First-principles data

Task: estimate the PBEsol result for Al₃GaO₁₂Sc₄ (No. 2).
Answer: computed band gap 4.73 eV

Q: What does HSE06 give for GePbSn₈ (No. 83)?
A: The computed band gap is 0.00 eV.